First-principles data

Os in No. 194, freestanding (0001) thin film (t = 0.65 nm), 3 atomic layers thick, top surface covered by an ordered chlorine overlayer at 7.7 atoms nm⁻² by DFT (r2SCAN) => perpendicular offset Δz of Cl above the highest-lying atom of the film 2.08 Å, shortest Cl–Os adsorbate–substrate distance 2.39 Å